Simulation summary

Q: What does r2SCAN-D4/SMD//B3LYP-D4 with 12 explicit outer waters give for the aqueous half-reaction [Cu(NH3)4(H2O)]²⁺ + e⁻ ⇌ [Cu(NH3)4]⁺ + H2O (remark: the method's mean absolute error on like measurements is 0.30 V)?
A: The standard reduction potential vs SHE is -0.30 V.

Task: estimate the r2SCAN+rVV10//rev-vdW-DF2 result for O8 Ta3 (Pmma) (remark: not checked against measurements; open d shells are described poorly without a U).
Answer: harmonic free energy of formation at 200 °C (from solid Ta and O2 gas at 1 bar) -2.570 eV/atom, harmonic free energy of formation at 300 °C (from solid Ta and O2 gas at 1 bar) -2.506 eV/atom and harmonic free energy of formation at 400 °C (from solid Ta and O2 gas at 1 bar) -2.444 eV/atom

Task: estimate the LDA result for an anatase cell of 12 TiO₂ units in which boron replaces 2 of the titanium atoms and 1 oxygen atom is missing (lowest arrangement found, stress-free, space group P1, the ideal anatase cell's axes a ≤ b, single domain at 0 K and fixed strain) (remark: the same calculation in r2SCAN+rVV10 missed its lab check).
Answer: mean static permittivity 28.1, static permittivity along a 32.0, static permittivity along b 32.2 and static permittivity along c 20.1

Task: estimate the RPBE result for P on an Al site at the Σ7 (321)[-111] symmetric tilt grain boundary of CsCl-structured NiAl (one solute atom per 0.92 nm²) (remark: not checked against measurements).
Answer: segregation energy from a substitutional site in bulk NiAl (negative if bound) (most stable site) -0.89 eV

Q: What does r2SCAN-D4//ωB97X-D3(BJ) give for the gas-phase dissociation HfI(NMe2) → Hf(NMe2) + I (remark: not checked against measurements; includes a large, rough spin-orbit shift)?
A: The bond dissociation energy at 0 K is 3.79 eV.

Task: estimate the r²SCAN result for a Ga atom (bonded to 4 O; 2.75 Å from the defect) at interstitial H (charge +1; as a hydroxyl; nearest metals Ga at 2.4 Å, Zn at 2.6 Å, In at 2.6 Å, Ga at 2.7 Å and Zn at 2.9 Å) in a-InGaZnO (In:Ga:Zn = 1:3:2) (remark: such values missed their lab check; a learned potential made the glass).
Answer: quadrupole coupling C_Q of ⁷¹Ga 18.6 MHz and field-gradient asymmetry η 0.17

Task: estimate the transition-state theory on optB88-vdW//r2SCAN+rVV10 result for the reaction HfCp(NMe2)3 → Hf(C5H5)(NMe2)2* + NMe2* (HfCp(NMe2)3 = (cyclopentadienyl)tris(dimethylamido)hafnium) at a full inhibitor layer of 1,3-dimethylimidazol-2-ylidene (bound by IMe → C5H7N2* + ½ H2; 3.8 per nm²) on bare ruthenium(0001) (1.57 nm² cell, gas at 10 Pa) (remark: not checked against measurements; a surface atom is drawn up, over an unknown barrier; from a constrained structure, not a true saddle; the final products' energy is unknown; with estimated vibrations).
Answer: log10 of the net rate per site in s⁻¹, ignoring competing reactions (150 °C) -60.6, log10 of the net rate per site in s⁻¹, ignoring competing reactions (250 °C) -50.3 and log10 of the net rate per site in s⁻¹, ignoring competing reactions (350 °C) -43.3

Task: estimate the HSE06 on r2SCAN geometries result for an O atom (bonded to 1 In, 1 Ga and 2 Zn; 3.21 Å from the defect) at an O vacancy (charge 0; the missing O was bonded to 1 In, 1 Ga and 2 Zn; nearest metals Ga at 1.5 Å, In at 2.0 Å, Zn at 2.1 Å, Zn at 2.8 Å and Zn at 2.9 Å) in a-InGaZnO (In:Ga:Zn = 5:1:6) (remark: such values missed their lab check; a learned potential made the glass).
Answer: quadrupole coupling C_Q of ¹⁷O -3.00 MHz

Q: What does r2SCAN + a Boltzmann size-effect model give for Al3 Ru2 (I4/mmm) ((001) top surface, current in that plane and perpendicular to [100], single crystal with fully diffuse surfaces) (remark: not checked against measurements; its bulk resistivity comes from a calculation that missed its lab check)?
A: The square-wire resistivity at 295 K (5 nm wide) is 20.6 μΩ cm, the square-wire resistivity at 295 K (10 nm wide) is 13.6 μΩ cm and the square-wire resistivity at 295 K (20 nm wide) is 9.92 μΩ cm.

Task: estimate the r2SCAN+rVV10 result for rutile TiO₂ with 1 Ti replaced by Hf in a supercell of 8 formula units ((110) film clamped to the lattice of IrO2, space group Imm2, the ideal rutile cell's axes a ≤ b) (remark: not checked against measurements; functionals give different space groups; for one orientation of the dopants).
Answer: lattice constant a 4.507 Å, lattice constant b 4.507 Å, lattice constant c 3.161 Å, volume per formula unit 32.10 Å³ and largest deviation of a cell angle from 90° 0.3 degrees

Q: What does HSE06 on r2SCAN geometries give for an In atom (neighbours O at 2.14, 2.16, 2.19, 2.22, 2.26 and 2.27 Å; nearest metal In at 3.04 Å; 3.77 Å from the defect) at an O vacancy holding one H (charge 0; as H on metal; the missing O was bonded to 3 In; nearest metals In at 2.0 Å, In at 2.1 Å, In at 2.1 Å, Ga at 3.5 Å and In at 3.8 Å) in amorphous In-Ga-Zn oxide (In:Ga:Zn = 3:1:1) (remark: a learned potential made the glass; it may ionize in a larger cell; this form is never the stable one in HSE06)?
A: The net s spin on the atom (in its PAW sphere) is 0.003 electrons, the net p spin on the atom (in its PAW sphere) is 0.001 electrons and the net d spin on the atom (in its PAW sphere) is 0.001 electrons.

Q: What does r2SCAN on r2SCAN+rVV10 geometries give for an F atom (bonded to Ti; one of 2 alike) of intact adsorbed TiF4 on NH₂/NH-terminated β-Si₃N₄(0001) with 6.0 NH₂ nm⁻² and 6.0 NH nm⁻² (coverage 0.67 per nm²)?
A: The Bader charge of F (ground state) is -0.69 e, the Bader charge of F (with the core hole, counting its charge) is 0.02 e and the adsorbate's gain of Bader electrons with the core hole (which overstates the charge transfer) is 0.17.

Q: What does transition-state theory on rev-vdW-DF2//r2SCAN+rVV10 give for the reaction [C2H5O]* + Ru(EtCp)2 → EtCp* + [C2H5O]Ru(EtCp) (Ru(EtCp)2 = bis(ethylcyclopentadienyl)ruthenium) at a full inhibitor layer of ethanol (bound by EtOH + OH* → C2H5O* + H2O; 5.9 per nm²), less one molecule per cell, on amorphous HfO2 with 6.7 OH per nm² (1.19 nm² cell, gas at 10 Pa) (remark: not checked against measurements; from a constrained structure, not a true saddle; one patch of a glass that a learned potential made; with estimated vibrations)?
A: The log10 of the rate constant of the reaction from the adsorbed state in s⁻¹ (250 °C) is -40.4.

Task: estimate the ωB97M-V//ωB97X-D3(BJ) result for the reactant complex of the gas-phase oxidative addition Ru(tmm)(CO)2 + SiH2Cl2 → RuH(SiHCl2)(tmm)(CO)2 (singlet; tmm: trimethylenemethane) (remark: not checked against measurements).
Answer: enthalpy at 298 K relative to the separated reactants -64.7 kJ/mol

Q: What does scalar-relativistic r2SCAN give for a free pair of neutral hydrogen and yttrium atoms (lowest electronic state found)?
A: The energy of the next electron configuration found above the lowest (0.6 Å apart) is 0.28 eV, the energy of the next electron configuration found above the lowest (0.7 Å apart) is 0.62 eV, the energy of the next electron configuration found above the lowest (0.8 Å apart) is 0.83 eV, the energy of the next electron configuration found above the lowest (0.9 Å apart) is 0.85 eV, the energy of the next electron configuration found above the lowest (1 Å apart) is 0.79 eV and the energy of the next electron configuration found above the lowest (1.1 Å apart) is 0.68 eV.

Q: What does ωB97X-D3(BJ) give for gaseous SiHCl3⁻ (doublet, anion of: trichlorosilane (TCS))?
A: The lowest Hirshfeld spin population on one Cl atom is 0.06 and the highest Hirshfeld spin population on one Cl atom is 0.17.